Simulation summary

Calculations on n = 3 Ruddlesden–Popper Sr$_{4}$Ti$_{3}$O$_{10}$ (+1.5% shear strain between [110] and [001]) with PET-MAD-S 1.6+D3(BJ) (machine-learned potential) yield an elastic strain energy of 0.749 meV per atom and a shear stress σ$_{s}$ of 1.300 GPa.
Calculations on Ta4Au [Fmmm] (-0.8% biaxial strain in the (001) plane) with MACE-MPA-0 (machine-learned potential) yield an elastic strain energy of 1.773 meV per atom and a ⟨σ$_{∥}$⟩ (tension positive) of -1.987 GPa.
With PET-MAD-S 1.6 (machine-learned potential), we obtain for In$_{3}$GaBSb$_{5}$ [R3m] (-1% uniaxial strain along [0001]) an elastic strain energy of 0.776 meV per atom and a uniaxial normal stress (compression negative) of -0.836 GPa.
With PBEsol, we obtain for Ag$_{2}$SiTe$_{3}$ [Imm2] (-0.75% uniaxial strain along [100]) an elastic strain energy of 0.210 meV per atom and a uniaxial normal stress (compression negative) of -0.297 GPa.
Calculations on a two-dimensional crystal of aluminum monoselenide (+1% biaxial strain in its plane) with r2SCAN yield an elastic strain energy of 1.846 meV per atom and an average in-plane stress σ$_{2D}$ (+ tensile, − compressive) of 0.983 N/m.
With MACE-MPA-0 (machine-learned potential), we obtain for BaMn2As2 [I4/mmm] (+2% biaxial strain in the (100) plane, other dimensions held) an elastic strain energy of 6.796 meV per atom and a ⟨σ$_{∥}$⟩ (tension positive) of 2.429 GPa.
With MEAM (force field), we obtain for Fe$_{5}$Al$_{3}$ [Cmmm] (+1.5% uniaxial strain along [001], other dimensions held) an elastic strain energy of 1.898 meV per atom and a uniaxial normal stress (compression negative) of 3.265 GPa.
With r2SCAN, we obtain for In$_{3}$GaPAs$_{3}$ [P3m1] (+1.5% biaxial strain in the (0001) plane) an elastic strain energy of 4.802 meV per atom and a ⟨σ$_{∥}$⟩ (tension positive) of 1.930 GPa.
Calculations on Ga$_{7}$N$_{3}$As$_{3}$Sb [Imm2] (+2% uniaxial strain along [100]) with SOGGA11 yield an elastic strain energy of 1.289 meV per atom and a uniaxial normal stress (compression negative) of 1.819 GPa.
With MACE-MPA-0 (machine-learned potential), we obtain for ScInPbCl6 [P312] (+1% uniaxial strain along [0001]) an elastic strain energy of 0.100 meV per atom and a uniaxial normal stress (compression negative) of 0.093 GPa.
With r2SCAN, we obtain for epsilon-dititanium nitride [P4$_{2}$/mnm] (-2.4% biaxial strain in the (100) plane) an elastic strain energy of 14.07 meV per atom and a ⟨σ$_{∥}$⟩ (tension positive) of -7.824 GPa.
Calculations on MgZnO$_{2}$ [P3m1] (+3% uniaxial strain along [11-20], other dimensions held) with rigid-ion Morse (force field) yield an elastic strain energy of 6.115 meV per atom and a uniaxial normal stress (compression negative) of 5.396 GPa.
Calculations on Mn$_{2}$Ga$_{5}$ [P4/mbm] (-1.5% biaxial strain in the (001) plane) with r2SCAN (remark: doubtful) yield an elastic strain energy of 4.924 meV per atom.
With SevenNet-0+D3(BJ) (machine-learned potential), we obtain for defect chalcopyrite cadmium aluminum selenide [I$\bar{4}$] (+0.8% biaxial strain in the (001) plane) an elastic strain energy of 0.417 meV per atom and a ⟨σ$_{∥}$⟩ (tension positive) of 0.328 GPa.
With EAM (force field), we obtain for FeCo3Ni3 [P63/m] (-2.4% biaxial strain in the (0001) plane) an elastic strain energy of 15.88 meV per atom and a ⟨σ$_{∥}$⟩ (tension positive) of -10.21 GPa.
With PBEsol, we obtain for NbCr$_{3}$C$_{4}$ [Pm$\bar{3}$m] (-1% biaxial strain in the (001) plane) an elastic strain energy of 3.415 meV per atom and a ⟨σ$_{∥}$⟩ (tension positive) of -5.351 GPa.
Calculations on RhPdAs [P-62m] (-1% uniaxial strain along [0001]) with PET-OMAD-S (machine-learned potential) yield an elastic strain energy of 0.456 meV per atom and a uniaxial normal stress (compression negative) of -0.986 GPa.
Calculations on CaGe2O5 [P-1] (-1.5% biaxial strain in the (001) plane) with r2SCAN yield an elastic strain energy of 4.885 meV per atom and a ⟨σ$_{∥}$⟩ (tension positive) of -4.305 GPa.
Calculations on FeRuPt$_{4}$Ni$_{4}$ [P4mm] (+0.75% biaxial strain in the (110) plane) with HSE06 (remark: doubtful) yield an elastic strain energy of -0.251 meV per atom and a ⟨σ$_{∥}$⟩ (tension positive) of 1.197 GPa.
Calculations on ZrPd5Ga [P4/mmm] (-2% uniaxial strain along [001]) with PET-OMat-S (machine-learned potential) yield an elastic strain energy of 2.472 meV per atom and a uniaxial normal stress (compression negative) of -2.400 GPa.
Calculations on Ag2CuAl4 [R3m] (-3% biaxial strain in the (0001) plane) with HSE06 (remark: doubtful) yield an elastic strain energy of 17.10 meV per atom.
Calculations on TiMo$_{3}$ [R$\bar{3}$m] (-3% biaxial strain in the (11-20) plane) with EAM (force field) yield an elastic strain energy of 37.55 meV per atom and a ⟨σ$_{∥}$⟩ (tension positive) of -13.27 GPa.
With PET-OMat-S (machine-learned potential), we obtain for SrGaTaO5 [C2/c] (+1.5% uniaxial strain along [010]) an elastic strain energy of 1.889 meV per atom and a uniaxial normal stress (compression negative) of 2.874 GPa.
With PBEsol, we obtain for LiAgAl$_{2}$Sn$_{2}$Se$_{8}$ [Imm2] (+1.5% uniaxial strain along [001]) an elastic strain energy of 0.554 meV per atom and a uniaxial normal stress (compression negative) of 0.530 GPa.